{"formula": "CdPb5Se3Te3", "sg": "P3m1", "xc": "GFN1-xTB (tight binding)", "lowest q = 0 optical phonon frequency ν_opt (minus sign if imaginary) [cm-1]": 34.20}
{"formula": "Mg5Te6Zn", "sg": "P-31m", "case": "-2% uniaxial strain along [0001]", "xc": "PET-MAD-S 1.6 (machine-learned potential)", "lowest q = 0 optical phonon frequency ν_opt (minus sign if imaginary) [cm-1]": 56.72}